Task: estimate the HSE06 result for Cs₄MoWO₄S₄ [C2, No. 5].
Answer: average distance d_avg from Mo to the 2 nearest atoms 1.732 Å and average distance d_avg from W to the 2 nearest atoms 1.750 Å